Task: estimate the r²SCAN result for PON in Pna21.
Answer: net moment 0.00 μB/atom

Q: What does r²SCAN+rVV10 give for chalcopyrite FeAgSe2?
A: The density is 5.66 g/cm³ and the cohesive energy is 3.66 eV/atom.

Task: estimate the at 0 K, r²SCAN+rVV10 result for LaPbO2Cl in I4mm.
Answer: largest clamped Pockels coefficient r 3.79 pm/V, largest clamped n³r 33.7 pm/V and clamped n³r over the permittivity along the field in the best direction 3.69 pm/V

Q: What does r²SCAN give for LiAl(CN2)2 in C2/c?
A: The electronic permittivity is 3.46, the lowest optical vibration at Γ is 205 cm⁻¹ and the highest vibration at Γ, with the longitudinal shift is 2315 cm⁻¹.

Task: estimate the r²SCAN result for Pd2LiH in I4/mmm.
Answer: density 8.38 g/cm³, cohesive energy 3.36 eV/atom and states at Fermi level 0.297 per eV per atom

Q: What does r²SCAN give for PdSrS2 in P4/mbm?
A: The theoretical band gap is 0.91 eV.

Q: What does HSE give for Ag2WS4 in I-42m?
A: The theoretical least direct gap is 2.49 eV.

Q: What does HSE give for ZrBa3O5 in Pmm2?
A: The theoretical least direct gap is 4.29 eV.

Q: What does r²SCAN+rVV10, from the Fermi surface give for Bi5PdLi4 in P4/mmm?
A: The mean plasma frequency is 6.92 eV.

Q: What does r²SCAN give for LiAlSiS4 in I-4?
A: The density is 2.18 g/cm³ and the cohesive energy is 4.21 eV/atom.

Task: estimate the r²SCAN+rVV10, for the best-conducting or the mean polarisation result for PtSeI in P42/mmc.
Answer: energy of the lowest plasmon for the best-conducting or the mean polarisation 18.12 eV

Task: estimate the r²SCAN result for BeK4Sb2 in R-3m.
Answer: density 2.39 g/cm³, energy above competing phases -13 meV/atom and cohesive energy 2.26 eV/atom

Q: What does r²SCAN give for Ni2ZrSi2 in I4/mmm?
A: The net moment is 0.00 μB/atom.

Task: estimate the GGA-PBE result for AlY2Si2 in Immm (wavelength: 300, thickness: 10).
Answer: chroma C* 2, share of sunlight that a flat surface absorbs 47 %, share of daylight that a film 10 nm thick passes 22 % and width of the hyperbolic range of photon energy 0.00 eV

Q: What does r²SCAN+rVV10 give for PtTi2Zr in P42/mmc?
A: The volume is 17.2 Å³/atom.

Q: What does r²SCAN+rVV10, averaged at 300 K give for ZrTh2N3Br3 in Pmmn?
A: The mean hole mass is 1.16 mₑ.